First-principles data

r²SCAN run on In3NiRh2 in P-3m1, trigonal finished: ΔEf = -0.36 eV per atom
MACE-MPA-0+D3(BJ) (machine-learned potential) run on AgNCO in P2_1/m, monoclinic, atomically thin sheet, 1 layer finished: ΔEf = -0.24 eV per atom
PBEsol run on Ir8Ag5Rh in Amm2 finished: ΔEf = 0.25 eV per atom
SevenNet-0 (machine-learned potential) run on IrNi2V3 in C2/m, monoclinic finished: ΔEf = -0.28 eV per atom
PBEsol run on TiZr2SiO8 in Pm, monoclinic finished: ΔEf = -3.05 eV per atom
GAM run on RuB2 in Pmmn (remark: doubtful: it includes the strain energy of another functional's geometry) finished: ΔEf = -0.29 eV per atom
r²SCAN run on AlSc2Y2N5 in C2/m, monoclinic finished: ΔEf = -1.79 eV per atom
LDA run on Pd6Ti2HfZr3 in Cmmm, orthorhombic (remark: doubtful: it includes the strain energy of another functional's geometry) finished: ΔEf = -0.59 eV per atom
MS2 run on NbTa2N3 in Amm2, orthorhombic (remark: doubtful: it includes the strain energy of another functional's geometry) finished: ΔEf = -1.19 eV per atom
SevenNet-l3i5 (machine-learned potential) run on NiNbSi in Pnma, orthorhombic finished: ΔEf = -0.75 eV per atom
HSE06 run on Bi2Ge3O9 in P6_3/m, hexagonal (remark: doubtful: it includes the strain energy of another functional's geometry) finished: ΔEf = -1.53 eV per atom
WC run on Hf5ZrVSb2 in Amm2 (remark: doubtful: it includes the strain energy of another functional's geometry) finished: ΔEf = -0.34 eV per atom
LDA run on LaNaCs2Br2Cl4 in I4/mmm, tetragonal finished: ΔEf = -2.26 eV per atom
HSE06 run on RhSc3Y3Si2 in P-62m, hexagonal (remark: doubtful: it includes the strain energy of another functional's geometry) finished: ΔEf = -0.77 eV per atom
r2SCAN+D4 run on Ba2SiO2S2 in P2_1/m, monoclinic finished: ΔEf = -2.63 eV per atom
PBEsol run on Zn2MgK3As3O12 in C2, monoclinic finished: ΔEf = -1.71 eV per atom
SevenNet-0 (machine-learned potential) run on CdZnMg2S4 in Cm, monoclinic finished: ΔEf = -1.06 eV per atom
r2SCAN+D3(BJ)-ATM run on Cu3Rh3S8 in R-3m, rhombohedral finished: ΔEf = -0.53 eV per atom
SevenNet-0 (machine-learned potential) run on L12-ordered CuAu3 finished: ΔEf = -0.01 eV per atom [experiment: CuAu3 (phase not stated): formation enthalpy -16.1 kJ/mol (298 K)]
SOGGA run on In2Se in C2/m, monoclinic (remark: doubtful: it includes the strain energy of another functional's geometry) finished: ΔEf = -0.25 eV per atom
r²SCAN run on Co8Ir4AlTaTi2 in Fmm2, orthorhombic (remark: doubtful: it includes the strain energy of another functional's geometry) finished: ΔEf = -0.33 eV per atom
PET-MAD-S 1.6+D3(BJ) (machine-learned potential) run on Hg2CdS3 in Cc, monoclinic finished: ΔEf = -0.46 eV per atom
rev-vdW-DF2 run on Ti3Nb3GeSi2 in P-62m (remark: doubtful: it includes the strain energy of another functional's geometry) finished: ΔEf = -0.61 eV per atom
PET-MAD-S 1.6 (machine-learned potential) run on Ca2C2At in C2/c finished: ΔEf = -0.71 eV per atom